Calculations on Ca2ZnCoSi4O12 in C2 with PET-OMat-S (machine-learned potential) yield a bulk elastic modulus of 97 GPa.
With DFT (PBEsol), we obtain for Pd4Ni2Si3 in Amm2 a bulk elastic modulus of 207 GPa.